amorphous mixed oxide of indium, gallium and zinc in the atomic proportions 1:3:6, H atom (neighbours Zn at 1.76 Å (which has 3 O), Zn at 1.80 Å (4 O); nearest O at 2.22 and 2.30 Å) with the most spin in its sphere at interstitial H (charge 0; as H on metal; nearest metals Zn at 1.8 Å, Zn at 1.8 Å, Ga at 2.4 Å, Ga at 2.7 Å and Zn at 3.0 Å) by r2SCAN (remark: a learned potential made the glass; the structure isn't a minimum in HSE06; this form is never the stable one in HSE06) => s-orbital spin population in the atom's PAW sphere 0.214 electrons
NiSi(010) (clean surface, Pnma indexing, b = shortest axis), Cl atom (bonded to Ta, and to Si of the surface) of intact adsorbed TaCl5, coverage 0.89 per nm² by RPBE ΔSCF on r2SCAN+rVV10 geometries (remark: not checked against measurements; the thin slab distorts; the surface is metastable, as it has a lower form; at best metastable, as a reacted form is lower) => ΔE_B(Cl 2p3/2) vs. TaCl5(g) (Cl bound to Ta, 2.32 Å from its heavy neighbor) after adding the work function Φ of the adsorbate-free surface -1.53 eV
formation of NiH(OH)(CO)3 from Ni(CO)3 and H2O by gas-phase oxidative addition by PBE0-D3(BJ) on a saddle from the learned potential OrbMol-v2 (remark: not checked against measurements; DFT didn't confirm this saddle) => electronic energy change from the separated reactants to the transition structure on the singlet potential energy surface 191.5 kJ mol⁻¹
otherwise H-terminated Ge(110), band of the Ge-H stretch of GeH bonded to three Ge (one mode per cell) at the reacting site before the step SiH3CH3(g) → SiH2CH3* + H* (at two bonded surface atoms (bare Ge and bare Ge)), 1.4 nm² cell by r2SCAN+rVV10 => ⟨d⟩ of the stretching bonds 1.550 angstrom, Cartesian force constant of the bonded pair projected onto the bond axis 14.3 eV/Å²